Calculated properties

rhombohedral Br2 Cs1 K1 (R-3m) by PET-MAD-S 1.6 (machine-learned potential) -> B0 12 GPa
cubic Co1 Ni1 (Pm-3m) by HSE06 (remark: without LO-TO splitting) -> highest Γ-point phonon frequency 237 cm^-1
tetragonal Cu2 Ti1 Y1 (P4/mmm) by PBEsol -> aggregate compressional wave velocity VP 4.809 km/s, vt (polycrystal) 2.346 km/s, Debye temperature from elastic constants 306.2 K
tetragonal As1 Ga1 In2 Sb2 (I-4m2) by PET-MAD-S 1.6 (machine-learned potential) -> B0 48 GPa